{"compound": "B6Ba2Ir3Os3Sr", "space_group": "I-4m2, No. 119", "system": "gap: HSE06", "method": "Meep, on r²SCAN", "mask ΔBF between two pitches [nm]": 5.6, "contrast for dense lines and spaces on the mask [%]": 96.9}
{"compound": "F6Li3U", "space_group": "C2/m, No. 12", "method": "derived from harmonic phonons (r²SCAN+U, with PBEsol+U's Born charges)", "harmonic CV per unit volume at 298 K from r2SCAN with a Hubbard U correction [MJ/(m³·K)]": 3.22}
{"compound": "Cu3K2Se3", "space_group": "Cmc21, No. 36", "method": "r²SCAN+rVV10, for the best-conducting or the mean polarisation", "lowest plasmon energy (best-conducting or mean polarization) [eV]": 1.75}
{"compound": "Ni3Sc2V11", "space_group": "P4/mmm, No. 123", "method": "r2SCAN", "formation energy per atom [eV/atom]": -0.13}
{"compound": "MoNaO2", "space_group": "P63mc, No. 186", "method": "r²SCAN+U", "computed lowest direct bandgap [eV]": 3.70}
{"compound": "Cl2NiSe4W2", "space_group": "P-3m1, No. 164", "method": "r²SCAN+rVV10", "density [g/cm^3]": 7.39, "E_hull (compound itself excluded from the hull) [meV atom⁻¹]": 10, "cohesive energy per atom [eV/atom]": 4.68}
{"compound": "Al4Li", "space_group": "I4/m, No. 87", "method": "r2SCAN", "net spin moment [μB/atom]": 0.00}
{"compound": "delafossite AlCuO2", "space_group": "R-3m, No. 166", "system": "temperature: 300", "method": "r²SCAN+U", "phonon thermal conductivity in the c direction at 300 K from the BTE with r2SCAN+U force constants [W m⁻¹ K⁻¹]": 72.70, "experiment": "thermal conductivity 3.5 W/(m K) (delafossite, 298 K, bulk material)"}
{"compound": "Tl2Te2O7", "space_group": "P1", "method": "r2SCAN", "formation energy per atom [eV/atom]": -0.93}
{"compound": "Lu3B3N", "space_group": "P-3m1", "system": "spin-orbit: if heavy", "method": "Ziman's formula (on r²SCAN's electron-phonon coupling, with PBEsol's spin-orbit correction)", "temperature coefficient of the phonon-limited resistivity at 300 K (r2SCAN, with any spin-orbit correction) [% per K]": 0.474}
{"compound": "AlGaSe2Si2", "space_group": "P-3m1, No. 164", "method": "r²SCAN+D4", "computed band-gap energy [eV]": 1.13}
{"compound": "AlCdInTe4", "space_group": "I-4, No. 82", "method": "PBEsol, with the gap widened to HSE06's", "electronic part of the relative permittivity after widening the bandgap to that of HSE06": 8.1, "static dielectric constant with the band gap corrected to the HSE06 value": 11.0}
{"compound": "CuCdPtTiO6", "space_group": "P2221", "method": "r²SCAN+rVV10", "net spin moment [μB/atom]": 0.00}
{"compound": "CaFe2KNa2O12P3", "space_group": "C2/c, No. 15", "method": "r²SCAN+U", "site magnetic moment (max.) [μB]": 3.41, "μ_0M_s [T]": 0.00, "min(E_non-FM) − EFM [meV per magnetic atom]": -3}
{"compound": "K2NaO8TlZn6", "space_group": "P1, No. 1", "method": "r2SCAN", "net spin moment [μB/atom]": 0.00}
{"compound": "FNbO", "space_group": "P63mc, No. 186", "method": "r²SCAN+rVV10 with independent particles and HSE06's gap, where absorption reaches 1 per μm", "photon energy at which the absorption coefficient reaches 1 μm⁻¹ [eV]": 1.91}
{"compound": "B4Ba3Be4O21Si4", "space_group": "P21, No. 4", "method": "r2SCAN", "electronic contribution to the dielectric constant": 2.99, "lowest zone-centre optical mode frequency [cm-1]": 68, "highest zone-centre phonon wavenumber with the longitudinal-optical (LO) correction [cm-1]": 1219, "average frequency ω_avg of the polar lattice vibrations [cm-1]": 139}
{"compound": "In3N4SnY4", "space_group": "P4/nmm, No. 129", "method": "r2SCAN", "V/N [Å^3/atom]": 18.9}
{"compound": "LuAl3S6", "space_group": "R3", "method": "r2SCAN", "density [g/cm^3]": 3.96, "E_hull (compound itself excluded from the hull) [meV atom⁻¹]": 91, "cohesive energy per atom [eV/atom]": 4.71}
{"compound": "CoCrO3", "space_group": "R3c, No. 161", "method": "r2SCAN", "modulus of rigidity [GPa]": 136, "Young's modulus E [GPa]": 346}
{"compound": "Y4SbTe3", "space_group": "Pm-3m", "method": "r2SCAN", "modulus of rigidity [GPa]": 32, "Young's modulus E [GPa]": 83}
{"compound": "O4Pt3", "space_group": "Pm-3n, No. 223", "method": "r2SCAN", "formation energy per atom [eV/atom]": -0.52, "experiment": "O4Pt3 (cubic): formation enthalpy -163 kJ/mol, or -0.241 eV/atom"}
{"compound": "LuBeScHfO6", "space_group": "P21", "method": "HSE06", "computed lowest direct bandgap [eV]": 5.90}
{"compound": "SrZn2P2", "space_group": "P-3m1", "method": "r2SCAN", "formation energy per atom [eV/atom]": -0.84}